Computed values

interstitial oxygen close to the interface of SiO2 with the (11-20) face of 4H-SiC (amorphous SiO2 layer, 1.0 Å away from interface 2, bonded to 2 silicon atom(s) when the charge is +2 and 2 when it is -2) was studied in HSE (remark: one site in one model; its rebonding leaves an atom further out short of a bond; this method missed its lab check), where its transition level above valence band of 4H-SiC (0/-2) equals 2.50 eV, its transition level below conduction band of 4H-SiC (0/-2) equals 0.64 eV, its transition level above valence band of amorphous SiO2 (0/-2) equals 4.63 eV and its transition level below conduction band of amorphous SiO2 (0/-2) equals 2.84 eV.